Task: estimate the HSE06 hybrid DFT result for SrCa<sub>2</sub>MoN<sub>4</sub> [No. 31] (at p = 4 GPa).
Answer: theoretical bandgap 3.67 eV

Q: What does DFT (PBEsol) give for LiFeSn<sub>2</sub>O<sub>6</sub> [No. 146] (parallel spins)?
A: The cell volume per atom is 11.1 Å³ per atom.